First-principles data

According to r2SCAN meta-GGA, inverse spinel dicadmium stannate (space group Imma) has an enthalpy of formation of -1.52 eV atom⁻¹.

At the r2SCAN meta-GGA level, Sc4ZrNb3Al6 (space group P6mm) shows an enthalpy of formation of -0.44 eV atom⁻¹.

According to r2SCAN meta-GGA, TiNb2Si6 (space group C222) has an enthalpy of formation of -0.54 eV atom⁻¹.

At the r2SCAN meta-GGA level, ZrTaC2 (space group R-3m) shows an enthalpy of formation of -0.90 eV atom⁻¹.

At the r2SCAN meta-GGA level, La8Ti7WMoSb7O48 (space group P312) shows an enthalpy of formation of -2.81 eV atom⁻¹.

At the r2SCAN meta-GGA level, Lu5Pd2Cu2 (space group I4/mmm) shows an enthalpy of formation of -0.51 eV atom⁻¹.

According to HSE06 hybrid DFT, CuScSi2O6 (space group C2/c) has an enthalpy of formation of -2.72 eV atom⁻¹.

According to r2SCAN+U, SrNiTeO6 (space group P312) has an enthalpy of formation of -1.66 eV atom⁻¹.

According to r2SCAN+rVV10, Ba2RuGe3 (space group P-62m) has an enthalpy of formation of -0.50 eV atom⁻¹.

According to r2SCAN meta-GGA, Sr3P2O (space group P4/mbm) has an enthalpy of formation of -1.80 eV atom⁻¹.

At the r2SCAN meta-GGA level, Mg12Cu2Zn7 (space group P-3) shows an enthalpy of formation of -0.05 eV atom⁻¹.

At the r2SCAN meta-GGA level, K2CaTaAs3 (space group Pnma) shows an enthalpy of formation of -0.73 eV atom⁻¹.

According to r2SCAN meta-GGA, La6Ni10Br (space group Cmmm) has an enthalpy of formation of -0.39 eV atom⁻¹.

At the r2SCAN meta-GGA level, CoAsP (space group P21/c) shows an enthalpy of formation of -0.41 eV atom⁻¹.

According to r2SCAN meta-GGA, Ba4Zn4Ge19 (space group R3c) has an enthalpy of formation of -0.35 eV atom⁻¹.

According to r2SCAN meta-GGA, CaNiPd4Zn4 (space group P4/m) has an enthalpy of formation of -0.47 eV atom⁻¹.

According to r2SCAN meta-GGA, VCrC2 (space group R-3m) has an enthalpy of formation of -0.21 eV atom⁻¹.

According to r2SCAN meta-GGA, Cd5Sn3Ge2N10 (space group Pna21) has an enthalpy of formation of 0.03 eV atom⁻¹.

At the r2SCAN meta-GGA level, MgSi2B12 (space group Cm) shows an enthalpy of formation of -0.05 eV atom⁻¹.

At the r2SCAN meta-GGA level, Pd3Te2 (space group P21/m) shows an enthalpy of formation of -0.31 eV atom⁻¹.

According to r2SCAN meta-GGA, LiInF4 (space group Pbcn) has an enthalpy of formation of -2.95 eV atom⁻¹.

According to r2SCAN+U, Mg7Fe2O9 (space group C2) has an enthalpy of formation of -2.68 eV atom⁻¹.

At the r2SCAN meta-GGA level, Hf3TiTa4Si9P3S4 (space group P4mm) shows an enthalpy of formation of -0.89 eV atom⁻¹.

At the r2SCAN meta-GGA level, Sr4NiGe3Te4O24 (space group P312) shows an enthalpy of formation of -1.89 eV atom⁻¹.